DFT results

r²SCAN gives a single oxygen vacancy with an added NH unit near the amorphous HfO2/amorphous In2O3 heterointerface (1.3 Å into the amorphous In2O3 from interface 1) (remark: one site in one model; a metastable level in HSE06; the glass itself may hold the carrier; the passivant doesn't stay bonded at the defect; a nearby site is lower; a lower state of another sort isn't counted; includes a wider rearrangement of the stack; its depth differs with its charge; the same calculation in HSE06 missed its lab check) a +3/+2 CTL referenced to the VBM of amorphous In2O3 of 0.73 eV.